DFT results

crystal, symmetry, case, functional, phononic part of the thermal conductivity for heat flow along the crystallographic a axis [W/mK], lattice contribution to the b-axis thermal conductivity [W/mK], LTC along the c-axis [W/mK]
Sr2MnAsO6, I4/m, at 600 K, r2SCAN+U, 3.2, 3.2, 2.1